Simulation summary

With r2SCAN+rVV10, we obtain for an O atom (in C3H7O2V; bonded to C and V; accepting an H bond from O) of the adsorbed product of the step O-VO(OiPr)2* + H → O-VO(OiPr)* + iPrOH (earlier: VO(OiPr)3 binds at O-H and loses OiPr as iPrOH) on α-cristobalite SiO2(101) surface with 4.9 single silanol groups per nm² (adsorbed at a surface density of 0.61 × 10¹⁴ per cm²) (remark: the product may have lower forms) a length of the O–C bond of 1.43 Å, a length of the O–V bond of 1.85 Å, a H···acceptor distance of the hydrogen bond accepted from O of 1.68 Å and a perpendicular height above the outermost heavy atom of the adsorbate-free substrate of 1.3 Å.